Calculations on LuSnSbO6 (space group P312) with HSE06 yield a calculated energy band gap of 4.84 eV. Calculations on HgLiMg$_3$ (space group #63) with r2SCAN yield a formation energy from the elements of -0.21 eV/atom.